(010) In2Te2Se surface in #9, terminated by TeSe over In by r2SCAN+rVV10 -> vertical relaxation of surface selenium (negative towards the centre of the slab) -0.07 Å, vertical relaxation of surface tellurium (negative towards the centre of the slab) 0.21 Å